Within r²SCAN with HSE06 band edges, Pr-site Zr in O$_2$Pr$_2$Te [I4/mmm, no. 139] (remark: further charges may be stable) is found to have a zero-phonon line energy E$_{ZPL}$ for capture of a hole by the defect with charge 0 of 1.61 eV, a reorganisation energy λ for hole capture by a centre of charge 0 of 0.41 eV, an average vibrational quantum for hole capture by a center of charge 0 of 50 meV, a classical barrier ΔE$_b$ for non-radiative hole capture in the 0 charge state of 0.88 eV, a photoluminescence peak energy for radiative recombination of a valence-band hole with the defect in charge state 0 of 1.20 eV and a full width at half maximum of the emission band at 300 K for hole capture at charge 0 of 0.39 eV. Within r²SCAN with HSE06 band edges, K-site Na in beta-CK$_2$O$_3$ (4a (0, 0, 0)) is found to have a ZPL (e⁻ capture at q = +1) of 4.66 eV, an E$_{rel}$ (e⁻ capture at q = +1) of 1.07 eV, an average phonon energy ⟨ħω⟩ for electron trapping at a defect of charge +1 of 75 meV, a classical barrier for nonradiative electron capture in the +1 charge state of 3.01 eV, an emission maximum assuming radiative electron capture by a center of charge +1 of 3.59 eV and a 300 K emission peak width (FWHM) for capture of a CBM electron by the +1 charge state of 0.71 eV. Within r²SCAN with HSE06 band edges, O vacancy in beta-AgVO3 [Cm] (site 2a at 0.43 0 0.85) is found to have a zero-phonon line energy E$_{ZPL}$ for capture of a hole by the defect with charge +1 of 1.45 eV, a reorganisation energy λ for hole capture by a centre of charge +1 of 0.46 eV, an average vibrational quantum for hole capture by a center of charge +1 of 84 meV, a lower bound to the Huang-Rhys S factor for hole capture at a centre in charge state +1 of 5.4, a classical barrier ΔE$_b$ for non-radiative hole capture in the +1 charge state of 0.55 eV and a photoluminescence peak energy for radiative recombination of a valence-band hole with the defect in charge state +1 of 1.00 eV. Within r²SCAN with HSE06 band edges, Al on Ti's site in Zn2Ti3O8 [P4332] (remark: further charges may be stable) is found to have a ZPL (e⁻ capture at q = 0) of 3.31 eV, an E$_{rel}$ (e⁻ capture at q = 0) of 1.20 eV, an average phonon energy ⟨ħω⟩ for electron trapping at a defect of charge 0 of 56 meV, a lower-bound estimate of the Huang–Rhys parameter S for electron trapping in charge state 0 of 21.4, a classical barrier for nonradiative electron capture in the 0 charge state of 0.94 eV and an emission maximum assuming radiative electron capture by a center of charge 0 of 2.12 eV. Interstitial H in Al$_2$Cu$_2$STe$_3$ [C2, no. 5] was studied in r²SCAN+rVV10 with HSE06 band edges, where its ZPL (e⁻ capture at q = +1) equals 1.22 eV and its E$_{rel}$ (e⁻ capture at q = +1) equals 1.17 eV. Within r²SCAN with HSE06 band edges, a native Ti interstitial in CaO$_5$Ti$_2$ [Pbam, no. 55] (remark: further charges may be stable) is found to have a zero-phonon line energy E$_{ZPL}$ for capture of a hole by the defect with charge +3 of 2.82 eV, a reorganisation energy λ for hole capture by a centre of charge +3 of 1.07 eV, a photoluminescence peak energy for radiative recombination of a valence-band hole with the defect in charge state +3 of 1.75 eV and a full width at half maximum of the emission band at 300 K for hole capture at charge +3 of 0.65 eV. Sn-site Ga in pyrite-type O$_2$Sn was studied in r²SCAN with HSE06 band edges, where its ZPL (e⁻ capture at q = 0) equals 1.57 eV, its E$_{rel}$ (e⁻ capture at q = 0) equals 1.02 eV, its average phonon energy ⟨ħω⟩ for electron trapping at a defect of charge 0 equals 51 meV, its lower-bound estimate of the Huang–Rhys parameter S for electron trapping in charge state 0 equals 20.1 and its classical barrier for nonradiative electron capture in the 0 charge state equals 0.08 eV. A vacant O site in AsBiCa$_2$O$_6$ [Cmc2$_1$, no. 36] (crystallographic site 8b, atomic coordinates (0.15, 0.5, 0.75)) was studied in r²SCAN with HSE06 band edges (remark: further charges may be stable), where its zero-phonon line energy E$_{ZPL}$ for capture of a hole by the defect with charge 0 equals 2.34 eV, its reorganisation energy λ for hole capture by a centre of charge 0 equals 0.91 eV, its average vibrational quantum for hole capture by a center of charge 0 equals 44 meV, its lower bound to the Huang-Rhys S factor for hole capture at a centre in charge state 0 equals 20.7, its classical barrier ΔE$_b$ for non-radiative hole capture in the 0 charge state equals 0.56 eV and its photoluminescence peak energy for radiative recombination of a valence-band hole with the defect in charge state 0 equals 1.43 eV. La-site Mg in La$_2$O$_9$SiTi$_2$ [C2/m, no. 12] (Wyckoff 4i, at 0.11 0 0.69 in direct coordinates) was studied in r²SCAN with HSE06 band edges (remark: further charges may be stable), where its ZPL (e⁻ capture at q = 0) equals 3.08 eV, its E$_{rel}$ (e⁻ capture at q = 0) equals 1.25 eV, its average phonon energy ⟨ħω⟩ for electron trapping at a defect of charge 0 equals 68 meV, its lower-bound estimate of the Huang–Rhys parameter S for electron trapping in charge state 0 equals 18.5, its classical barrier for nonradiative electron capture in the 0 charge state equals 0.66 eV and its emission maximum assuming radiative electron capture by a center of charge 0 equals 1.82 eV. Interstitial H in Li8TaNb7O24 [R3] was studied in HSE, where its zero-phonon line energy E$_{ZPL}$ for capture of a hole by the defect with charge 0 equals 4.34 eV, its reorganisation energy λ for hole capture by a centre of charge 0 equals 0.83 eV, its average vibrational quantum for hole capture by a center of charge 0 equals 90 meV, its lower bound to the Huang-Rhys S factor for hole capture at a centre in charge state 0 equals 9.2, its classical barrier ΔE$_b$ for non-radiative hole capture in the 0 charge state equals 3.73 eV and its photoluminescence peak energy for radiative recombination of a valence-band hole with the defect in charge state 0 equals 3.51 eV. Within HSE, interstitial Cu in alpha-AlF3 [R-3c] is found to have a ZPL (e⁻ capture at q = +2) of 7.64 eV, an E$_{rel}$ (e⁻ capture at q = +2) of 2.02 eV, an average phonon energy ⟨ħω⟩ for electron trapping at a defect of charge +2 of 61 meV, a lower-bound estimate of the Huang–Rhys parameter S for electron trapping in charge state +2 of 33.3, a classical barrier for nonradiative electron capture in the +2 charge state of 3.91 eV and an emission maximum assuming radiative electron capture by a center of charge +2 of 5.62 eV. Within r²SCAN with HSE06 band edges, a vacant Al site in Al$_7$InN$_8$ [Cm, no. 8] (2a (0.09, 0, 0.67)) is found to have a ZPL (e⁻ capture at q = -2) of 1.65 eV, an E$_{rel}$ (e⁻ capture at q = -2) of 0.66 eV, an average phonon energy ⟨ħω⟩ for electron trapping at a defect of charge -2 of 73 meV, a lower-bound estimate of the Huang–Rhys parameter S for electron trapping in charge state -2 of 9.0, a classical barrier for nonradiative electron capture in the -2 charge state of 0.38 eV and an emission maximum assuming radiative electron capture by a center of charge -2 of 1.00 eV. Si-site Fe in zinc-blende GeSi was studied in r²SCAN with HSE06 band edges (remark: further charges may be stable), where its zero-phonon line energy E$_{ZPL}$ for capture of a hole by the defect with charge -1 equals 0.68 eV, its reorganisation energy λ for hole capture by a centre of charge -1 equals 0.10 eV, its average vibrational quantum for hole capture by a center of charge -1 equals 28 meV, its lower bound to the Huang-Rhys S factor for hole capture at a centre in charge state -1 equals 3.5, its classical barrier ΔE$_b$ for non-radiative hole capture in the -1 charge state equals 0.89 eV and its photoluminescence peak energy for radiative recombination of a valence-band hole with the defect in charge state -1 equals 0.58 eV. Antisite P on the B sublattice in c-BP was studied in r²SCAN with HSE06 band edges (remark: further charges may be stable), where its zero-phonon line energy E$_{ZPL}$ for capture of a hole by the defect with charge +1 equals 1.10 eV, its reorganisation energy λ for hole capture by a centre of charge +1 equals 0.18 eV, its average vibrational quantum for hole capture by a center of charge +1 equals 60 meV, its lower bound to the Huang-Rhys S factor for hole capture at a centre in charge state +1 equals 3.0, its classical barrier ΔE$_b$ for non-radiative hole capture in the +1 charge state equals 1.21 eV and its photoluminescence peak energy for radiative recombination of a valence-band hole with the defect in charge state +1 equals 0.93 eV. Interstitial N in Mg2ZnN2 [I4/mmm] was studied in r²SCAN with HSE06 band edges, where its zero-phonon line energy E$_{ZPL}$ for capture of a hole by the defect with charge 0 equals 0.73 eV, its reorganisation energy λ for hole capture by a centre of charge 0 equals 0.60 eV, its average vibrational quantum for hole capture by a center of charge 0 equals 64 meV and its classical barrier ΔE$_b$ for non-radiative hole capture in the 0 charge state equals 0.01 eV. Within r²SCAN with HSE06 band edges, O-site N in Bi$_{10}$O$_{24}$Se$_3$ [C2, no. 5] (on the 4c site with fractional coordinates (0.17, 0.74, 0.97)) is found to have a ZPL (e⁻ capture at q = 0) of 2.68 eV, an E$_{rel}$ (e⁻ capture at q = 0) of 0.77 eV, an average phonon energy ⟨ħω⟩ for electron trapping at a defect of charge 0 of 58 meV, a lower-bound estimate of the Huang–Rhys parameter S for electron trapping in charge state 0 of 13.2, a classical barrier for nonradiative electron capture in the 0 charge state of 1.19 eV and an emission maximum assuming radiative electron capture by a center of charge 0 of 1.91 eV. Within r²SCAN+rVV10 with HSE06 band edges, Te-site N in Al$_2$Se$_2$Te [I4$_1$md, no. 109] is found to have a ZPL (e⁻ capture at q = 0) of 2.23 eV, an E$_{rel}$ (e⁻ capture at q = 0) of 0.49 eV, an average phonon energy ⟨ħω⟩ for electron trapping at a defect of charge 0 of 52 meV, a lower-bound estimate of the Huang–Rhys parameter S for electron trapping in charge state 0 of 9.4, a classical barrier for nonradiative electron capture in the 0 charge state of 1.56 eV and an emission maximum assuming radiative electron capture by a center of charge 0 of 1.74 eV. A vacant Ge site in Cu$_2$GeSe$_4$Sr [Ama2, no. 40] was studied in r²SCAN with HSE06 band edges (remark: further charges may be stable), where its ZPL (e⁻ capture at q = +2) equals 1.03 eV, its E$_{rel}$ (e⁻ capture at q = +2) equals 0.24 eV, its emission maximum assuming radiative electron capture by a center of charge +2 equals 0.79 eV and its 300 K emission peak width (FWHM) for capture of a CBM electron by the +2 charge state equals 0.27 eV. Within HSE, a native O interstitial in MoO$_3$-II [P2$_1$/m, no. 11] is found to have a zero-phonon line energy E$_{ZPL}$ for capture of a hole by the defect with charge 0 of 1.83 eV, a reorganisation energy λ for hole capture by a centre of charge 0 of 1.32 eV, an average vibrational quantum for hole capture by a center of charge 0 of 81 meV, a lower bound to the Huang-Rhys S factor for hole capture at a centre in charge state 0 of 16.2 and a classical barrier ΔE$_b$ for non-radiative hole capture in the 0 charge state of 0.05 eV. Er vacancy in ErBi2O4Cl [P4/mmm] was studied in r²SCAN with HSE06 band edges (remark: further charges may be stable), where its ZPL (e⁻ capture at q = -2) equals 1.33 eV, its E$_{rel}$ (e⁻ capture at q = -2) equals 1.00 eV, its average phonon energy ⟨ħω⟩ for electron trapping at a defect of charge -2 equals 39 meV, its lower-bound estimate of the Huang–Rhys parameter S for electron trapping in charge state -2 equals 25.6 and its classical barrier for nonradiative electron capture in the -2 charge state equals 0.03 eV. Within r²SCAN with HSE06 band edges, Ba-site K in BaLa$_2$O$_5$Zn [I4/mcm, no. 140] is found to have a ZPL (e⁻ capture at q = 0) of 4.16 eV, an E$_{rel}$ (e⁻ capture at q = 0) of 0.91 eV, an average phonon energy ⟨ħω⟩ for electron trapping at a defect of charge 0 of 39 meV, a lower-bound estimate of the Huang–Rhys parameter S for electron trapping in charge state 0 of 23.1, a classical barrier for nonradiative electron capture in the 0 charge state of 2.91 eV and an emission maximum assuming radiative electron capture by a center of charge 0 of 3.25 eV. Within r²SCAN with HSE06 band edges, O-site N in Li$_{14}$O$_{14}$Pb$_3$Rb$_2$ [Immm, no. 71] (crystallographic site 8l, atomic coordinates 0, 0.19, 0.37) (remark: further charges may be stable) is found to have a zero-phonon line energy E$_{ZPL}$ for capture of a hole by the defect with charge -1 of 1.92 eV, a reorganisation energy λ for hole capture by a centre of charge -1 of 0.84 eV, an average vibrational quantum for hole capture by a center of charge -1 of 53 meV, a lower bound to the Huang-Rhys S factor for hole capture at a centre in charge state -1 of 15.8, a classical barrier ΔE$_b$ for non-radiative hole capture in the -1 charge state of 0.34 eV and a photoluminescence peak energy for radiative recombination of a valence-band hole with the defect in charge state -1 of 1.08 eV. As-site Si in α-quartz-type AsBO$_4$ was studied in r²SCAN with HSE06 band edges (remark: further charges may be stable), where its ZPL (e⁻ capture at q = 0) equals 4.41 eV, its E$_{rel}$ (e⁻ capture at q = 0) equals 1.35 eV, its average phonon energy ⟨ħω⟩ for electron trapping at a defect of charge 0 equals 105 meV, its lower-bound estimate of the Huang–Rhys parameter S for electron trapping in charge state 0 equals 12.8, its classical barrier for nonradiative electron capture in the 0 charge state equals 1.75 eV and its emission maximum assuming radiative electron capture by a center of charge 0 equals 3.07 eV. Si-site Al in FNa$_5$O$_{16}$Pr$_4$Si$_4$ [I-4, no. 82] was studied in r²SCAN with HSE06 band edges, where its ZPL (e⁻ capture at q = 0) equals 4.92 eV, its E$_{rel}$ (e⁻ capture at q = 0) equals 1.13 eV, its average phonon energy ⟨ħω⟩ for electron trapping at a defect of charge 0 equals 57 meV, its lower-bound estimate of the Huang–Rhys parameter S for electron trapping in charge state 0 equals 19.7, its classical barrier for nonradiative electron capture in the 0 charge state equals 3.19 eV and its emission maximum assuming radiative electron capture by a center of charge 0 equals 3.79 eV.